DFT results

[r2SCAN] Ca2Pt3AlGe4 (P-4m2, no. 115), neutral calcium interstitial, 30-atom cell: electronic density of states near the Fermi level (within about 0.4 eV) = 0.332 states/eV per atom
[mBEEF] NbPt2 (Immm), Bi substituting for Nb, 1 in 9: electronic density of states near the Fermi level (within about 0.4 eV) = 0.573 states/eV per atom
[vdW-DF2] Mg12PtIn3 (P4/mmm, no. 123), neutral indium interstitial, 32-atom cell: electronic density of states near the Fermi level (within about 0.4 eV) = 0.393 states/eV per atom
[r2SCAN] Pd5BiSe (P4/mmm, no. 123), neutral bismuth vacancy, 28-atom cell (remark: doubtful: the average over energy may be far from the value at the Fermi level itself, and can even change the other way): electronic density of states near the Fermi level (within about 0.4 eV) = 0.576 states/eV per atom
[PBEsol] Y4As3Te (Pmmm, no. 47), substitutional selenium impurity at the tellurium site, 1 in 4: electronic density of states near the Fermi level (within about 0.4 eV) = 0.240 states/eV per atom
[HISS] Ru2NiAg (Cmmm, no. 65), substitutional iridium impurity at the ruthenium site, 1 in 18 (remark: doubtful: the cells may differ in a second way, such as a distortion that only some of them made, so their differences needn't come from the stated change): electronic density of states near the Fermi level (within about 0.4 eV) = 0.564 states/eV per atom
[r²SCAN+D3(BJ)-ATM] Nb5SiAs2 (C2/c): electronic density of states near the Fermi level (within about 0.4 eV) = 0.513 states/eV per atom
[r2SCAN] Ti3Rh2In3 (P-62m, no. 189), neutral titanium-on-indium antisite defect, 24-atom cell: electronic density of states near the Fermi level (within about 0.4 eV) = 0.753 states/eV per atom
[PBEsol] Ir5In3 (Cmmm), neutral In vacancy (next to 4 In and 8 Ir), 32-atom cell: electronic density of states near the Fermi level (within about 0.4 eV) = 0.969 states/eV per atom
[HSE06] V4Cr3Ru (Pmmm, no. 47), neutral oxygen interstitial, 32-atom cell: electronic density of states near the Fermi level (within about 0.4 eV) = 0.446 states/eV per atom
[WC] LaZnAl2Si (I4mm, no. 107), neutral lanthanum vacancy, 25-atom cell: electronic density of states near the Fermi level (within about 0.4 eV) = 0.422 states/eV per atom
[HSE06] Au2Cu3InSn6 (Cm, no. 8): electronic density of states near the Fermi level (within about 0.4 eV) = 0.297 states/eV per atom
[r²SCAN+SOC] ScPt7 (Fm-3m, no. 225), neutral platinum vacancy (next to 12 Pt), 32-atom cell: electronic density of states near the Fermi level (within about 0.4 eV) = 0.950 states/eV per atom
[PBEsol] In4NAs2Sb (R3m, no. 160), neutral indium vacancy (next to 3 As and 1 Sb), 32-atom cell: electronic density of states near the Fermi level (within about 0.4 eV) = 0.296 states/eV per atom
[vdW-DF-cx] Ba6SrCa5Mg4 (C2/m): electronic density of states near the Fermi level (within about 0.4 eV) = 1.109 states/eV per atom
[PBEsol] Mg2Fe3P (R-3m) (remark: not the ground state): electronic density of states near the Fermi level (within about 0.4 eV) = 0.775 states/eV per atom, electron spin polarization in an energy window around EF = -34.56 %, highest spin moment of any atom = 1.634 μB
[HSE06] MoPdRh7 (Imm2, no. 44): electronic density of states near the Fermi level (within about 0.4 eV) = 0.611 states/eV per atom
[PBEsol] Ti2WTa2C5 (R3m, no. 160), neutral titanium-on-tungsten antisite defect, 40-atom cell: electronic density of states near the Fermi level (within about 0.4 eV) = 0.279 states/eV per atom
[PBEsol] Ti10NiSnSb4 (C2, no. 5): electronic density of states near the Fermi level (within about 0.4 eV) = 1.043 states/eV per atom
[SOGGA] γ-MoC (P-6m2): electronic density of states near the Fermi level (within about 0.4 eV) = 0.227 states/eV per atom
[MS2] Ni3Ti-type TiPt3, substitutional germanium impurity at the titanium site (site 2 of 2), 1 in 12: electronic density of states near the Fermi level (within about 0.4 eV) = 0.510 states/eV per atom
[r2SCAN] AuIn2 (Fm-3m, no. 225), substitutional hafnium impurity at the indium site, 6.25% Hf: electronic density of states near the Fermi level (within about 0.4 eV) = 0.359 states/eV per atom
[HSE06] Pt3Ag5 (P4/mmm, no. 123), neutral platinum vacancy (next to 4 Ag and 8 Pt), 32-atom cell: electronic density of states near the Fermi level (within about 0.4 eV) = 0.500 states/eV per atom
[PBEsol] In2TaNbN4 (P-6m2), C substituting for N (next to 3 In and 3 Nb), 6.25% C: electronic density of states near the Fermi level (within about 0.4 eV) = 0.163 states/eV per atom
[HSE12s] PdAu4In2 (Cmmm, no. 65): electronic density of states near the Fermi level (within about 0.4 eV) = 0.306 states/eV per atom
[WC] Au4InPbSb2 (Fmmm, no. 69): electronic density of states near the Fermi level (within about 0.4 eV) = 0.436 states/eV per atom
[HISS] Y6ZrO12 (R-3, no. 148): electronic density of states near the Fermi level (within about 0.4 eV) = 0.594 states/eV per atom
[r2SCAN] YbCoIn5 (P4/mmm, no. 123), substitutional tin impurity at the indium site (12-fold site), 1 in 20 (remark: doubtful: the average over energy may be far from the value at the Fermi level itself, and can even change the other way): electronic density of states near the Fermi level (within about 0.4 eV) = 1.264 states/eV per atom
[PBEsol] Ti2AgCuAl2 (Amm2), neutral Ag vacancy (12-fold site), 36-atom cell: electronic density of states near the Fermi level (within about 0.4 eV) = 0.850 states/eV per atom, electron spin polarization in an energy window around EF = -3.75 %, net spin magnetisation per cell = 11.77 μB, highest spin moment of any atom = 1.017 μB
[r2SCAN] TiTaW2 (P-3m1, no. 164), neutral tungsten vacancy (next to 4 Ti and 4 W), 36-atom cell: electronic density of states near the Fermi level (within about 0.4 eV) = 1.023 states/eV per atom
[BEEF-vdW] Pd2AuAgSn4 (P-3m1, no. 164), neutral gold vacancy, 32-atom cell: electronic density of states near the Fermi level (within about 0.4 eV) = 0.438 states/eV per atom
[N12] TaSiTe (P4/nmm), Se substituting for Te, 1 in 8: electronic density of states near the Fermi level (within about 0.4 eV) = 0.442 states/eV per atom